r2SCAN+U gives CaNi(TeO3)2 (C2/c) (remark: the magnetic order is undecided) a net magnetic moment μ of 0.00 Bohr magnetons per atom.